DFT results

Au2GaTa2Se4 (P3m1) by r2SCAN+rVV10 -> mean Au Bader volume 24.2 Å^3, mean Ga Bader volume 12.5 Å^3, mean Ta Bader volume 13.9 Å^3, mean Se Bader volume 24.7 Å^3